r2SCAN+U, at the ground state's structure run on YSeBr (space group Pmmn, #59) finished: estimated depth of the Ce³⁺ 5d level below the conduction band edge = 0.28 eV
r²SCAN run on NdCo₂Ga₃ (space group Cmcm, #63), species: N2 finished: −ΔE_rxn for N₂ uptake = 2.98 eV per molecule, first-step N₂ uptake by mass = 1.5 %
r2SCAN+rVV10 run on Sc₂TiPt₃ (space group Immm, #71) finished: shear modulus of elasticity = 56 GPa, E = 149 GPa
r²SCAN run on CaLu₁₆O₂₄ (space group R3, #146), NM calculation finished: formation energy from the elements = -3.7 eV atom⁻¹